According to RS-DDH, the Ag_Ge defect (site 3 of 3) in triclinic CaGe2O5 (substitution level 1/8) has a computed largest spacing between adjacent energy levels near the Fermi level of 3.038 eV, a computed E_gap (HOMO-LUMO) of 3.038 eV, a cell spin magnetic moment of 1 Bohr magnetons and a highest spin moment of any atom of 0.682 Bohr magnetons.